First-principles data

DD-PBE0 on HSE06 geometries gives the zirconium–yttrium complex (Zr_Al–Y_Al) in α-Al2O3 (charge 0, spin 1/2, about C3 symmetry, nucleus: Al with 6 O at 1.84 to 2.01 Å, 3.52 Å from the atom with the most spin, mean of 3 alike) a quadrupole coupling constant CQ(²⁷Al) of -4.59 MHz and an atomic spin population (Voronoi partitioning) of 0.001 electrons. DD-PBE0 on HSE06 geometries gives the vacancy–scandium complex (V_Al–Sc_Al) in AlN (charge 0, spin 3/2, about Cs symmetry, nucleus: Al with 4 N at 1.87 to 1.89 Å, 1.87 Å from the atom with the most spin, mean of 2 alike, the lower in isotropic coupling's size of 2 such) a quadrupole coupling constant CQ(²⁷Al) of -2.54 MHz and an atomic spin population (Voronoi partitioning) of 0.000 electrons.